Computed values

crystal, space group, system, functional, remark, result
molybdenum interstitial in amorphous GeSe2, -, "q = +1, midgap Fermi level, mean over the most stable site in each supercell", HSE06 on r2SCAN geometries, not checked against measurements; a learned potential made the glass; the guest binds to a flaw of the glass in some cells; the glass settled further in some cells, solution energy (atomic Mo reference) -5.10 eV
the reaction HCO* → CH* + O* on Mo(110), -, -, harmonic transition-state theory on r2SCAN+rVV10//rev-vdW-DF2, the same calculation in rev-vdW-DF2 missed its lab check on barriers, log10 kf(200 °C) in s⁻¹ 10.4; log10 kf(300 °C) in s⁻¹ 10.9; log10 kf(400 °C) in s⁻¹ 11.3; base-10 logarithm of the per-site reverse rate constant in s⁻¹ at 300 °C and unit coverages -7.1
single scandium solute atom on a substitutional site 4.2 Å below the (0001) surface of ruthenium, -, -, RPBE on rescaled rev-vdW-DF2 geometries, the same calculation in rev-vdW-DF2 missed its lab check on pure metals, Sc_Ru defect formation energy with chemical potentials from solid Sc and solid Ru -0.09 eV
clean Si(001)-(2×1) surface, -, "band of the As-H stretch of AsH2 bonded to Si (the higher in wavenumber of 2 such; one mode per cell) at the reacting site after the step AsH3(g) → AsH2* + H* (at the two atoms of one dimer (bare Si and bare Ge)), in-plane cell area of 2.4 nm²", r2SCAN+rVV10, "not checked against measurements; this method's intensities are noisy on Si and Ge, and weak ones by twofold or more; the product may have lower forms", IR intensity per cell with the field normal to the surface 3.8 km/mol
amorphous Al2O3 with 7.2 OH per nm², -, "reaction OH* + Si(nBu)(OH)3 → C4H11O3Si* + H2O (Si(nBu)(OH)3 = butyltrihydroxysilane), 1.11 nm² cell, gas at 10 Pa", transition-state theory on optB88-vdW//r2SCAN+rVV10, not checked against measurements; one patch of a glass that a learned potential made; the slab has a lower form; with estimated vibrations, "Arrhenius desorption energy E_des of the gaseous product, T = 250 °C 0.85 eV; log10 k in s⁻¹ for the product desorption step at 250 °C 8.0"
amorphous InGaZnO4, -, O atom (of those within 4 Å) whose 1s level changes most at an O vacancy (charge +2), HSE06 ΔSCF on r2SCAN geometries, "not checked against measurements; a learned potential made the glass; without the cell's charged background, about 0.2 eV higher per unit of positive charge; some sites include a lasting rearrangement of the glass", "mean O 1s core-level binding-energy shift over 64 sites (relative to the O mean in the defect-free film) 0.40 eV; lowest O 1s core-level shift among 64 sites, relative to the mean O 1s binding energy of the defect-free film -0.64 eV; XPS binding-energy shift of O 1s from the oxygen average in the defect-free film (highest value among 64 sites) 1.31 eV; O 1s XPS binding energy shift from the oxygen average of the defect-free film, mean of the 3 sites coordinated to 2 Ga and 2 Zn 0.43 eV; O 1s XPS binding energy shift from the oxygen average of the defect-free film, mean of the 4 sites coordinated to 2 In and 1 Ga 0.25 eV; avg. ΔBE(O 1s) (9 sites bonded to 2 In + 1 Ga + 1 Zn, vs. mean O BE of the defect-free film) 0.47 eV"
amorphous HfO2 film surface carrying 6.7 fluorine atoms per nm², -, "reaction Hf* + 4 F* + 2 HNMe2(g) → Hf vacancy + HfF2(NMe2)2(g) + 2 HF(g) at a top Hf atom (originally bonded to 5 F and 1 O), surface area of 1.19 nm² per cell", RPBE//r2SCAN+rVV10, "r2SCAN+rVV10 missed its lab check on which materials etch; one patch of a glass that a learned potential made; the surface is metastable, as it has a lower form", "overall reaction energy, normalized per atom removed 3.95 eV"
h-BN, P63/mmc, interstitial Cl, HSE06, a lower state may be missing; this method missed its lab check on levels, "zero-phonon line (ZPL) for electron capture at q = 0 3.70 eV; relaxation energy E_rel (electron capture, initial charge 0) 1.17 eV; average phonon energy for electron capture in charge state 0 93 meV; lower bound on the HR factor for electron capture at charge 0 12.5; classical NMP barrier (e⁻ capture, initial charge state 0) 1.37 eV; peak emission energy Eem for electron capture at charge 0 (if radiative) 2.53 eV"